Simulation summary

* Co2As2O7 (P21/c, monoclinic): r²SCAN overpotential of oxygen evolution 0.30 V, free energy of the step from OH to O 1.53 eV, free energy of adsorbed OH 1.38 eV, distance from 1.6 eV of the free energy of the step from OH to O 0.07 eV
* RhVO4 (Cmcm, orthorhombic): r2SCAN+U overpotential of oxygen evolution 0.47 V, free energy of the step from OH to O 1.52 eV, free energy of adsorbed OH 0.35 eV, distance from 1.6 eV of the free energy of the step from OH to O 0.08 eV